Simulation summary

| Compound | Space group | Case | Method | Remark | Net spin moment of the cell [μB] | Largest spin moment on one atom [μB] |
|---|---|---|---|---|---|---|
| YSc3In2N6 | P2/m | C substituting for N (next to 4 In and 2 Sc), 1 in 12 | DFT (r2SCAN) | - | 1 | 0.269 |
| spinel GeCu2O4 | - | Ga atom occupying a Ge lattice site, 1/4 substitution | DFT (r2SCAN) | doubtful | 0.001 | 0.610 |
| strontium tin selenide (Sr2SnSe4) | No. 40 | Bi atom occupying a Se lattice site (4-fold site), 1/16 substitution | TASK | - | 1 | 0.385 |
| BaSrPtO3 | C2/m | P substituting for O (site 2 of 3), 1 in 18 | DFT (PBEsol) | - | 1 | 0.261 |
| MgSc2GeO6 | No. 146 | Sb atom occupying a Ge lattice site, 14.3% Sb doping | DFT (PBEsol) | - | 1 | 0.189 |
| M'-YTaO4 | - | Nb atom occupying an Y lattice site, 1/4 substitution | DFT-LDA | - | 2 | 1.335 |
| strontium titanium rhodium oxide (Sr3Ti2RhO9) | No. 164 | Bi atom occupying a Ti lattice site, 1/6 substitution | hybrid DFT (HSE06) | - | 2 | 0.433 |
| magnesium cobalt copper oxide (Mg2Co3CuO8) | No. 160 | Rh atom occupying a Co lattice site, 1/6 substitution | DFT (PBEsol) | - | 4 | 0.391 |